Calculated properties

Compound, Symmetry, Case, Functional, Remark, Result
gaseous RuEt(CO)⁻, -, "singlet, anion of: carbonyl(ethyl)ruthenium", PBE0-D3(BJ)//ωB97X-D3(BJ), a ground state's spin is unsure, electronic energy of the triplet state with respect to the singlet state 0.02 eV
phosphosilicate glass with one P to eight Si (modelled as Si32P4O74), -, "one H2 molecule, at one cell's bottleneck, in a ring of 9 Si, 1 P and 10 O atoms, centred 2.13 Å from the nearest atom of the undisturbed glass, closest contact H to O 2.35 Å, at the transition state", r²SCAN+rVV10, the glass is a bond-switching model, net Bader charge on the molecule 0.00 e; molecular bond distance d_mol 0.743 Å; Δr_max of the host atoms 0.35 Å; ΔE_strain of the amorphous host 0.14 eV
dissociative electron attachment to gas-phase Co(O₂CH) giving Co⁻ + O₂CH, -, -, r²SCAN-D4//ωB97X-D3(BJ), not checked against measurements, thermodynamic energy threshold E_thr at 0 K 2.76 eV
bare C54-phase TiSi₂(001), -, "C atom (in C4F3; bonded to F and C, and to Si and Ti of the surface) of reacted hexafluorobutadiene (split into C4F3 (on Si and Ti) and 3 × F (on Ti)), coverage 0.64 per nm²", PBEsol ΔSCF on r²SCAN+rVV10 geometries, "not checked against measurements; the thin slab distorts; the surface is metastable, as it has a lower form; other products may be lower", "EB(C 1s) + Φ(adsorbate-free surface) − EB(C 1s, C bonded to 2 F and C in C₄F₆ gas) -6.72 eV"
diamond-cubic Ge, Fd-3m, "interstitial Na, charge +1", HSE06 (partly with r²SCAN force constants) + T-matrix, not checked against measurements, phonon-scattering resonance frequency f_res 3.8 THz
clean Cu(111), -, "Sb atom (bonded to 3 C, and to 3 Cu of the surface) of intact adsorbed SbMe3, coverage 1.14 per nm²", PBEsol ΔSCF on r²SCAN+rVV10 geometries, "its lab check passed, but had no case like this; its calibration, in a metal, may not carry over", "EB(Sb 3d5/2) (EF = 0, calibrated to one experimental line) 529.02 eV"
ScF₃(100) surface at its five-coordinated site, -, "top Sc atom (originally bonded to 5 F) carrying 3 Me2amd (the surface has 3 F fewer; Me2amd = N,N'-dimethylacetamidinate), 1.62 nm² cell", r²SCAN+rVV10, a state may be metastable; includes a rearrangement of the surface, "net Bader charge on the Sc atom 2.06 e; combined Bader charge of the ligands -1.68 e; outward displacement Δz of the scandium atom 1.79 Å; shortest scandium–surface bond length 2.12 Å; CN of Sc to the surface (remaining bonds, excluding ligands) 2"
polar orthorhombic (Pca21) HfO2, -, "(101) film at 0% biaxial strain, single domain, axis 1 the long one and 3 along the polarization as counted from fluorite", r2SCAN, not checked against measurements, stiffness matrix element C44 98 GPa; stiffness matrix element C55 94 GPa; stiffness matrix element C66 138 GPa
elementary step BNB* + * → BN* + B* on Ir(211), -, -, harmonic transition-state theory on r²SCAN+rVV10//rev-vdW-DF2, the same calculation in rev-vdW-DF2 missed its lab check on barriers, "200 °C forward rate constant, log10(k/s⁻¹) 1.0; 300 °C forward rate constant, log10(k/s⁻¹) 3.0; 400 °C forward rate constant, log10(k/s⁻¹) 4.5; log10 of the site-normalized backward rate constant in s⁻¹ at unit coverages, 300 °C -3.8"
pristine anatase TiO₂(101), -, "ordered monolayer of the alcohol C18H38O (R-OH → RO* + H*, R = octadecyl, H* on a surface anion), 5.17 molecules per nm², 2 per cell", optB88-vdW on rev-vdW-DF2 geometries, "this kind of calculation missed its lab check; such changes were mostly too negative; protons moved, so the layer isn't quite the equation's product", coating-induced work function change Δφ from the vacuum level shift under flat-band conditions -1.77 eV
tetragonal PbTiO3, P4mm, Ge on Pb's site, HSE06, a further charge may be stable, most positive thermodynamically stable charge state 2 e; q_min (lowest stable charge state) 0.00 e
InN, P6₃mc, "1/3[1-100](0001) slip, in the glide set, with 10×10²⁰ free electrons per cm³", PBEsol on r²SCAN geometries, not checked against measurements, "unstable SFE with out-of-plane relaxation only 1384 mJ/m²; γ-surface energy at the full slip vector, atoms relaxed only perpendicular to the slip plane 56.8 mJ/m²"
ordered Hf₀.₅Zr₀.₅O₂, Pc, "vacancy–vacancy defect pair (Vac_O–Vac_O), polar orthorhombic phase, Hf and Zr in alternate (001) planes, charge -2, on the O site with 2 Hf at 2.04 to 2.13 Å and 1 Zr at 2.17 Å and the O site with 2 Hf at 2.13 to 2.25 Å and 2 Zr at 2.13 to 2.26 Å, atom: Hf with 5 O at 2.09 to 2.31 Å, 1.9 Å from the defect", HSE06 ΔSCF on r²SCAN geometries, "such values missed their lab check, which had only other elements; the frozen core may make Hf's shifts 10 to 20% too large", ΔEB(Hf 4f) relative to the perfect crystal -1.66 eV
stack of 5 WS₂ monolayers arranged as AbA CaC AcA CbC BcB, -, "sites lettered from the bottom, anions in capitals", rev-vdW-DF2, not checked against measurements, vacuum-aligned VBM (upper-side vacuum) -5.399 eV; E_CBM w.r.t. the vacuum above the top surface -4.335 eV
HfO₂ deposited on Ge(001), -, "interface 2, the lower (001) face of Ge against HfO2", HISS, one small model of the interface; the same calculation in HSE06 missed its lab check, "VBO, Ge relative to a-HfO₂, Ev(Ge) − Ev(a-HfO₂) 2.10 eV; conduction band step going from Ge up to amorphous HfO₂ 3.33 eV"
α-quartz SiO2, P3221, "Al on Si's site next to F on O's site, charge +1, spin 1/2, about C1 symmetry, nucleus: O with 2 Si at 1.60 to 1.62 Å, 5.03 Å from the atom with the most spin", r²SCAN on HSE06 geometries, "HSE06, which gave the structure, may spread the hole too far", ¹⁷O NQCC -4.84 MHz; net unpaired spin inside the atomic Voronoi polyhedron 0.025 electrons
gaseous GeH, -, name: germylidyne radical, PBE0-D3(BJ)//ωB97X-D3(BJ), not checked against measurements, vertical IE 7.83 eV; IE_ad 7.84 eV; vertical electron affinity (VEA) 1.20 eV; electron affinity E(optimized neutral) − E(optimized anion) 1.22 eV; vertical electron detachment energy of the anion 1.21 eV
otherwise H-covered Si(110), -, "band of the Ge-H stretch of GeH bonded to two Ge and two Si (one mode per cell) at the reacting site after the step GeH3* → GeH* + H2(g) (at two bonded surface atoms (Ge-GeH3 and Ge-H)), 1.3 nm² cell", r²SCAN+rVV10, "not checked against measurements; this method's intensities are noisy on Si and Ge, and weak ones by twofold or more; the product may have lower forms", IIR per cell (E ⊥ surface) 4.7 km/mol
reaction H2* → 2 H* on Si-terminated tetragonal MoSi2(112) precovered with 16.9 F per nm², -, 1.24 nm² cell, RPBE//rev-vdW-DF2, "the surface itself rearranges; the barrier may be too high, as the path starts above the reactants' lowest state; the layer rearranges into a higher form than its reference, and a lower one may exist; may include a further rebuilding of the surface; the saddle is mainly another motion than the bond's breaking", Ea from the adsorbed reactant 1.46 eV; activation barrier for the back reaction starting from separately adsorbed products 1.39 eV
polar o-ZrO₂ co-doped on the cation sublattice with Sc (3.12%) and Nb (3.12%), -, "stress-free, one quasi-random Zr30ScNbO64 cell, uniform polarization reversal with the polar and spacer layers swapping roles", PBEsol, not checked against measurements, "reaction energy of polarization switching, E_final − E_initial, without dopant rearrangement -0.2 meV per formula unit; ½ΔP on switching, c-axis component 54.5 μC cm⁻²"
gas-phase dissociative ionization e⁻ + SnEt2Cl2 → SnEtCl2⁺ + C2H5 + 2 e⁻, -, -, ωB97M-V//ωB97X-D3(BJ), not checked against measurements, thermodynamic energy threshold E_thr at 0 K 10.37 eV
clean W(110), -, "ordered monolayer of the phosphonic acid C10H6F17O3P (R-PO(OH)2 → RPO3* + H2, R = 1H,1H,2H,2H-perfluorodecyl), 2.36 molecules per nm², 1 per cell", optB88-vdW on rev-vdW-DF2 geometries, this kind of calculation missed its lab check; such changes were mostly too negative; noisy by about 0.05 eV, ΔΦ -0.61 eV
"aqueous cleavage of the In-O bond of In(OH)2(H2O)-OSn(OH)3 (a cluster model of an oxide of In, Ga, Zn or Sn, such as IGZO or ITO) by H3PO4", -, "3 further explicit waters, etchant at 1 mol/L, a path on which the metal first binds the new group", ωB97M-V/C-PCM//B3LYP-D4, "this method missed its lab check; the change with temperature is unreliable; the metal has fewer neighbors than in many solids, so may react far more easily than its film; the metal may hold too few waters; ωB97M-V's barriers on metals are below measured ones; forms with a further bridge, which can be much lower, were left out", log10 of the per-bond transition state theory rate in s⁻¹ at 80 °C in 1 M etchant 6.9; log10 of the per-bond transition state theory rate in s⁻¹ at 160 °C in 1 M etchant 8.0
regular In–O bond near the interface between amorphous InGaZn₄O₇ and amorphous Al₂O₃ on top of it, -, "2.0 Å into the amorphous InGaZn4O7 from interface 2, total charge 0, reaction: In-O + H2O → In-OH + H-O", r2SCAN, "one path at one site in one model; more than one step, with one saddle converged; not checked against measurements", energy of the transition state with respect to the neutral site plus free H₂O 0.80 eV